First-principles data

When an O vacancy near the interface of amorphous SiO<sub>2</sub> on single-layer MoS<sub>2</sub> (7.5 Å into the amorphous SiO2 from interface 1, at a site bonded to 2 Si) is calculated with HSE06+D3(BJ) (remark: one site in one model), the net spin magnetic moment in charge state +1 is 1 Bohr magnetons, the d(Si–Si), shortest across the vacancy in the +1 charge state is 3.87 Å and the largest Hirshfeld-projected spin on any one atom, an Si atom, charge state +1 is 0.64 Bohr magnetons.
When C on Ga's site with added H near the interface of Al2O3 on GaN(0001) (3.3 Å into the GaN from interface 1, the Ga face, (0001), of GaN against Al2O3) is calculated with HSE06 hybrid DFT (remark: one site in one model; the passivant doesn't stay bonded at the defect), the net spin magnetic moment in charge state +5 is 1 Bohr magnetons and the largest Hirshfeld-projected spin on any one atom, an N atom, charge state +5 is 0.52 Bohr magnetons.
We ran HSE06 hybrid DFT on an O vacancy with added NH near the a-Al<sub>2</sub>O<sub>3</sub>/a-SiO<sub>2</sub> interface (1.2 Å into the amorphous Al2O3 from interface 1) (remark: one site in one model; the passivant doesn't stay bonded at the defect) and found that its net spin magnetic moment in charge state +4 is 0.00 Bohr magnetons.
We ran HSE06 hybrid DFT on interstitial N near the interface of amorphous HfO2 on amorphous InGaZn4O7 (0.6 Å into the amorphous HfO2 from interface 2, bonded to 3 O at charge +5, bonded to 1 Hf + 1 In + 1 O + 1 Zn at charge -1) (remark: one site in one model; its depth differs with its charge) and found that its net spin magnetic moment in charge state +4 is 1 Bohr magnetons, its shortest bond length of the N atom, to O, charge state +4 is 1.292 Å, its Q(N) from IAO analysis, charge state +4 is 0.55 e and its largest Hirshfeld-projected spin on any one atom, an N atom, charge state +4 is 0.43 Bohr magnetons.
When an O vacancy near the interface of HfO2 on In-terminated InP(001) (1.2 Å into the amorphous HfO2 from interface 1, the upper cation-terminated (001) face of InP against HfO2, at a site bonded to 2 Hf + 1 In) is calculated with HSE06 hybrid DFT (remark: one site in one model), the net spin magnetic moment in charge state +2 is 0.00 Bohr magnetons and the shortest In-Hf distance across the vacancy in charge state +2 is 3.61 Å.
When an O vacancy with added NH near the a-HfO<sub>2</sub>/a-Al<sub>2</sub>O<sub>3</sub> interface (0.1 Å into the amorphous Al2O3 from interface 1) is calculated with HSE06 hybrid DFT (remark: one site in one model; the passivant doesn't stay bonded at the defect), the net spin magnetic moment in charge state -2 is 0.00 Bohr magnetons.
We ran HSE06 hybrid DFT on O at the C site with added H near the interface between SiO<sub>2</sub> and 4H-SiC(11-20) (2.5 Å into the 4H-SiC from interface 1) (remark: one site in one model) and found that its net spin magnetic moment in charge state +2 is 1 Bohr magnetons and its largest Hirshfeld-projected spin on any one atom, an C atom, charge state +2 is 0.57 Bohr magnetons.
When an O vacancy with added NH near the a-HfO<sub>2</sub>/a-SiO<sub>2</sub> interface (1.2 Å into the amorphous HfO2 from interface 1) is calculated with HSE06 hybrid DFT (remark: one site in one model; the passivant doesn't stay bonded at the defect), the net spin magnetic moment in charge state +3 is 1 Bohr magnetons and the largest Hirshfeld-projected spin on any one atom, an N atom, charge state +3 is 0.64 Bohr magnetons.